Simulation summary

C10H16N10OS2 in #2; hybrid DFT (HSE06); computed E_g 3.15 eV
Li3VSe2S2 in #35; hybrid DFT (HSE06); computed E_g 2.63 eV
Mn(NH3)2Br2 in #12; hybrid DFT (HSE06); computed E_g 4.44 eV
MgNi(OH)2Cl2 in #156; hybrid DFT (HSE06); computed E_g 4.50 eV
Sr4CoTiO8 in #65; hybrid DFT (HSE06); computed E_g 2.69 eV
Cs2Fe(SO4)2·2H2O in P-1; r2SCAN+U; computed E_g 3.69 eV
Ca3RuO6 in #14; hybrid DFT (HSE06); computed E_g 0.95 eV
Sc2Fe9Al8 in #166; DFT (r2SCAN); computed E_g 0.00 eV
LaVO3 in P21/c; hybrid DFT (HSE06); computed E_g 2.67 eV [expt.: LaVO3 (Pnma): optical gap = 1.0 eV (indirect absorption edge, approximate)]
NaCuMnTe3 in #11; hybrid DFT (HSE06); computed E_g 0.00 eV
Ca7Bi3N2 in #139; r2SCAN+rVV10; computed E_g 0.00 eV
MgCo4Ga5 in #123; DFT (r2SCAN); computed E_g 0.00 eV